Simulation summary

Q: What does B3LYP give for HfGeO4 (P-4m2) (on the lattice of HfZrO4)?
A: The calculated band gap is 1.68 eV.

Task: estimate the PBE result for S3 Sn1 Sr1 (R3m, #160) (at 3 GPa).
Answer: calculated band gap 0.39 eV